HSE06 hybrid DFT run on Pca2₁ ZrO2 with 3.12% La on cation sites and 1.56% F on anion sites, fully relaxed, single Zr31LaO63F SQS finished: one third of the trace of the static dielectric tensor at fixed strain = 25.2, static dielectric constant along the long a axis at fixed strain = 21.2, b-axis static k value at fixed strain = 27.2, low-frequency dielectric constant along [001], the polar axis, at constant strain = 27.2
DFT-LDA run on rutile-type TiO2, monodomain I-4 phase under (001) epitaxial strain of +2%, referred to ideal rutile axes a ≤ b, fixed-strain response at 0 K (remark: the same calculation in r2SCAN+rVV10 missed its lab check; its symmetry isn't settled; undoped rutile TiO2 comes out much too soft) finished: directionally averaged static relative permittivity εr = 256, static dielectric constant εs normal to the film plane = 394, εs along a = 187, static κ along the b axis = 187, static relative permittivity along the c axis = 394
HSE06 hybrid DFT run on baddeleyite-type (P21/c) Hf0.5Zr0.5O2 with 4.69% of O sites left empty and no charge compensation of the vacancies, fully relaxed, single Hf16Zr16O61 SQS (remark: not checked against measurements) finished: one third of the trace of the static dielectric tensor at fixed strain = 18.4, mean optical dielectric constant = 4.94, minimum principal value of the static relative permittivity tensor at fixed strain = 15.3, second-largest principal static permittivity at constant strain = 18.7, ε_max^S (static, largest principal value) = 21.0
r²SCAN+rVV10 run on oxygen-deficient ferroelectric o-phase Hf0.25Zr0.75O2 (Pca2_1), uncompensated, O-site vacancy fraction 1.56%, fully relaxed, single Zr24Hf8O63 SQS (remark: not checked against measurements) finished: one third of the trace of the static dielectric tensor at fixed strain = 24.0, mean optical dielectric constant = 5.19, static dielectric constant along the long a axis at fixed strain = 20.9, b-axis static k value at fixed strain = 25.7, low-frequency dielectric constant along [001], the polar axis, at constant strain = 25.3
DFT-LDA run on CaHfO3 perovskite, epitaxial (001) film at -1% misfit strain, P21/m symmetry, apc ≤ bpc, single-domain state at 0 K, strain held fixed (remark: not checked against measurements) finished: directionally averaged static relative permittivity εr = 27.0, static dielectric constant εs normal to the film plane = 25.6, εs along a = 21.0, static κ along the b axis = 34.5, static relative permittivity along the c axis = 25.6
r²SCAN+rVV10 run on Ba-doped monoclinic Hf0.5Zr0.5O2 (P21/c) with Ba on 3.12% of cation sites and charge-compensating vacancies on 1.56% of O sites, epitaxially strained to the (111) plane of the polar phase at +1% biaxial strain, in its own lowest-energy orientation, single Zr16Hf15BaO63 SQS (remark: not checked against measurements) finished: one third of the trace of the static dielectric tensor at fixed strain = 20.0, clamped out-of-plane static dielectric constant, long axis tilted ~55° and 2-fold axis ~55° from the film normal, the normal lying within the obtuse angle = 21.7, mean optical dielectric constant = 4.88, minimum principal value of the static relative permittivity tensor at fixed strain = 17.6, second-largest principal static permittivity at constant strain = 20.6, ε_max^S (static, largest principal value) = 21.9
DFT (PBEsol) run on polar orthorhombic (Pca21) HfO2 with Sn on 6.25% of the cation sites, (001) film at -2% biaxial strain, one quasi-random Hf30Sn2O64 cell (remark: not checked against measurements) finished: one third of the trace of the static dielectric tensor at fixed strain = 20.5, out-of-plane static dielectric constant at fixed strain = 21.4, mean optical dielectric constant = 5.15, static dielectric constant along the long a axis at fixed strain = 18.3, b-axis static k value at fixed strain = 21.9, low-frequency dielectric constant along [001], the polar axis, at constant strain = 21.4
r2SCAN meta-GGA run on Hf0.5Zr0.5O2:Ti (Pca2₁, Ti on 6.25% of cation sites), (111) film, +2% biaxial strain, one Hf15Zr15Ti2O64 SQS (remark: not checked against measurements) finished: one third of the trace of the static dielectric tensor at fixed strain = 29.4, out-of-plane static dielectric constant at fixed strain = 28.0, mean optical dielectric constant = 4.94, static dielectric constant along the long a axis at fixed strain = 22.7, b-axis static k value at fixed strain = 32.2, low-frequency dielectric constant along [001], the polar axis, at constant strain = 33.3
DFT-LDA run on ZrO2:Ce (Pca2₁, Ce on 6.25% of cation sites), (001) film, -1% biaxial strain, one Zr30Ce2O64 SQS (remark: not checked against measurements) finished: one third of the trace of the static dielectric tensor at fixed strain = 25.3, out-of-plane static dielectric constant at fixed strain = 27.6, mean optical dielectric constant = 5.65, static dielectric constant along the long a axis at fixed strain = 21.6, b-axis static k value at fixed strain = 26.6, low-frequency dielectric constant along [001], the polar axis, at constant strain = 27.6
r2SCAN meta-GGA run on P21/c monoclinic phase of ZrO2 with Ce dopants occupying 6.25% of cation sites, fully relaxed, single Zr30Ce2O64 SQS finished: one third of the trace of the static dielectric tensor at fixed strain = 20.9, minimum principal value of the static relative permittivity tensor at fixed strain = 17.5, second-largest principal static permittivity at constant strain = 21.8, ε_max^S (static, largest principal value) = 23.5
DFT (PBEsol) run on superlattice of alternating (001) layers of perovskite SrTiO3 and BaTiO3, 2 and 2 cation planes in turn, stress-free, space group Cm, pseudocubic axes a ≤ b, single domain at 0 K and fixed strain (remark: the same calculation in r2SCAN+rVV10 missed its lab check; functionals disagree over twofold along one direction; the cell is polar, so this may be a frozen ferroelectric's response; its symmetry isn't settled; omits the quantum motion that keeps real SrTiO3 non-polar) finished: directionally averaged static relative permittivity εr = 106, cross-plane static dielectric constant κ = 84.7, εs along a = 116, static κ along the b axis = 116, static relative permittivity along the c axis = 84.6
DFT (PBEsol) run on Y/Nb co-substituted ZrO2 (monoclinic, P21/c) with cation fractions of 6.25% and 6.25%, respectively, epitaxially strained to the (001) plane of the polar phase at -2% biaxial strain, in its own lowest-energy orientation, single Zr28Y2Nb2O64 SQS (remark: not checked against measurements) finished: one third of the trace of the static dielectric tensor at fixed strain = 20.3, zero-frequency out-of-plane permittivity, strain-clamped, with the long axis along the film normal and an in-plane twofold axis = 16.8, mean optical dielectric constant = 5.39, minimum principal value of the static relative permittivity tensor at fixed strain = 16.6, second-largest principal static permittivity at constant strain = 21.5, ε_max^S (static, largest principal value) = 22.6
r2SCAN meta-GGA run on ZrO2 in the polar orthorhombic Pca2_1 structure with V replacing 12.5% of the cations and 3.12% of the cation sites left empty for charge compensation, fully relaxed, single Zr27V4O64 SQS finished: one third of the trace of the static dielectric tensor at fixed strain = 30.9, static dielectric constant along the long a axis at fixed strain = 23.5, b-axis static k value at fixed strain = 31.3, low-frequency dielectric constant along [001], the polar axis, at constant strain = 37.8
DFT-LDA run on t-phase ZrO2 (P42/nmc) with 3.12% Ca (cation-site basis) and 1.56% compensating O vacancies (O-site basis), epitaxially strained to the (111) plane of the polar phase at +1% biaxial strain, in its own lowest-energy orientation, single Zr31CaO63 SQS (remark: the same calculation in r2SCAN+rVV10 missed its lab check) finished: one third of the trace of the static dielectric tensor at fixed strain = 43.4, static εzz at fixed strain, z along the film normal and the fourfold axis at about 55° to z = 33.2, minimum principal value of the static relative permittivity tensor at fixed strain = 21.1, second-largest principal static permittivity at constant strain = 43.8, ε_max^S (static, largest principal value) = 65.4
DFT (PBEsol) run on LaScO3 perovskite, epitaxial (001) film at +3% misfit strain, P21/m symmetry, apc ≤ bpc, single-domain state at 0 K, strain held fixed (remark: not checked against measurements) finished: directionally averaged static relative permittivity εr = 39.4, static dielectric constant εs normal to the film plane = 29.2, εs along a = 43.9, static κ along the b axis = 45.2, static relative permittivity along the c axis = 29.1
r²SCAN+rVV10 run on polar o-HfO2 with 3.12% of the cations replaced by Ba and 1.56% of the O sites left vacant as compensation, (001) film, +3% biaxial strain, one Hf31BaO63 SQS (remark: not checked against measurements) finished: one third of the trace of the static dielectric tensor at fixed strain = 26.4, out-of-plane static dielectric constant at fixed strain = 28.3, mean optical dielectric constant = 4.67, static dielectric constant along the long a axis at fixed strain = 20.9, b-axis static k value at fixed strain = 30.0, low-frequency dielectric constant along [001], the polar axis, at constant strain = 28.3
DFT (PBEsol) run on Ca-doped anatase TiO2 with 2 Ca substituting for Ti and 2 oxygen vacancies per 8 formula units, lowest-energy configuration found, relaxed to zero stress, space group P-1, parent anatase axes with a ≤ b, single domain at 0 K and constant strain (remark: the same calculation in r2SCAN+rVV10 missed its lab check; the anatase cell is probably only metastable; the anatase cell is partly reconstructed) finished: directionally averaged static relative permittivity εr = 13.9, εs along a = 13.7, static κ along the b axis = 11.4, static relative permittivity along the c axis = 16.5
r²SCAN+rVV10 with PBEsol's Born charges and ε∞ run on SrTiO3 perovskite with 2 Y on Ti sites and 1 oxygen vacancy per 4 f.u., most stable configuration found, fully relaxed, Pm symmetry, pseudocubic a ≤ b ≤ c, clamped single-domain values at 0 K (remark: this method missed its lab check; omits the quantum motion that keeps real SrTiO3 non-polar) finished: directionally averaged static relative permittivity εr = 20.6, εs along a = 24.1, static κ along the b axis = 21.3, static relative permittivity along the c axis = 16.5
r2SCAN meta-GGA run on tetragonal (P42/nmc) ZrO2 with La on 6.25% of the cation sites, compensating vacancies on 1.56% of the O sites and uncompensated vacancies on 3.12% of the O sites, stress-free, one quasi-random Zr30La2O61 cell (remark: the same calculation in r2SCAN+rVV10 missed its lab check) finished: one third of the trace of the static dielectric tensor at fixed strain = 50.5, minimum principal value of the static relative permittivity tensor at fixed strain = 21.5, second-largest principal static permittivity at constant strain = 52.5, ε_max^S (static, largest principal value) = 77.5
r²SCAN+rVV10 with PBEsol's Born charges and ε∞ run on rutile TiO2 with 1 Be for Ti and 2 Sb for Ti in 8 formula units, lowest arrangement found, stress-free, space group P1, the ideal rutile cell's axes a ≤ b, single domain at 0 K and fixed strain (remark: this method missed its lab check; the rutile cell is partly reconstructed; the cell is polar, so this may be a frozen ferroelectric's response; undoped rutile TiO2 comes out much too soft) finished: directionally averaged static relative permittivity εr = 36.3, εs along a = 33.9, static κ along the b axis = 37.9, static relative permittivity along the c axis = 37.2
r²SCAN+rVV10 run on P21/c HfO2 co-doped with 3.12% La and 3.12% Al on the cation sublattice, charge-compensated by vacancies on 1.56% of O sites, fully relaxed, single Hf30LaAlO63 SQS finished: one third of the trace of the static dielectric tensor at fixed strain = 18.0, minimum principal value of the static relative permittivity tensor at fixed strain = 15.1, second-largest principal static permittivity at constant strain = 19.1, ε_max^S (static, largest principal value) = 19.8
DFT-LDA run on monoclinic ZrO2 (P21/c), on a (011) polar-phase template at +3% epitaxial strain, each phase in its own minimum-energy orientation (remark: not checked against measurements) finished: one third of the trace of the static dielectric tensor at fixed strain = 21.5, static permittivity normal to the film (at fixed strain, with its long axis at about 45° to the film's normal, its twofold axis in the film's plane and the normal within its obtuse angle) = 22.0, mean optical dielectric constant = 5.52, minimum principal value of the static relative permittivity tensor at fixed strain = 18.5, second-largest principal static permittivity at constant strain = 22.7, ε_max^S (static, largest principal value) = 23.4
DFT (PBEsol) run on anatase TiO2 with 2 Mg for Ti and 4 Ta for Ti in 12 formula units, lowest arrangement found, stress-free, space group P-1, the ideal anatase cell's axes a ≤ b, single domain at 0 K and fixed strain (remark: the same calculation in r2SCAN+rVV10 missed its lab check) finished: directionally averaged static relative permittivity εr = 36.8, εs along a = 49.4, static κ along the b axis = 41.0, static relative permittivity along the c axis = 20.1
DFT-LDA run on TiO2:Si (rutile, 3 Si_Ti in 8 f.u.), one quasi-random cell, stress-free, space group C2/m, the ideal rutile cell's axes a ≤ b, single domain at 0 K and fixed strain (remark: the same calculation in r2SCAN+rVV10 missed its lab check; functionals give different space groups; undoped rutile TiO2 comes out much too soft) finished: directionally averaged static relative permittivity εr = 44.6, εs along a = 47.8, static κ along the b axis = 47.8, static relative permittivity along the c axis = 38.1